Simulation summary

- amorphous ternary oxide containing indium and gallium in a mole ratio of 2 to 1, Ga atom (bonded to 5 O; 3.38 Å from the defect) at an O vacancy holding one H (charge +1; as H on metal; the missing O was bonded to 2 In and 2 Ga; nearest metals Ga at 1.8 Å, In at 2.2 Å, Ga at 2.3 Å, In at 2.4 Å and Ga at 3.4 Å): LAK on r2SCAN geometries (remark: such values missed their lab check; a learned potential made the glass; the structure isn't a minimum in HSE06) ⁷¹Ga C_Q 8.5 MHz
- amorphous In-Ga-Zn oxide (In:Ga:Zn = 1:2:1), Ga atom (bonded to 4 O at 1.82 to 1.88 Å), defect-free, quenched sample 5: LAK on r2SCAN geometries (remark: such values missed their lab check; a learned potential made the glass) ⁷¹Ga C_Q 16.2 MHz
- amorphous Ga2O3, Ga atom (bonded to 5 O at 1.85 to 2.00 Å), defect-free, quenched sample 8: r2SCAN with semicore states (remark: such values missed their lab check; a learned potential made the glass) ⁷¹Ga C_Q -7.6 MHz
- amorphous oxide with a metal composition of In:Ga:Zn = 2:1:3, Ga atom (bonded to 5 O; 3.79 Å from the defect) at interstitial H (charge -1; as H on metal; nearest metals Zn at 1.7 Å, Ga at 1.8 Å, In at 2.6 Å, Ga at 3.0 Å and Zn at 3.0 Å): HSE06 on r2SCAN geometries (remark: such values missed their lab check; a learned potential made the glass; usually not the lowest form at this charge) ⁷¹Ga C_Q 11.6 MHz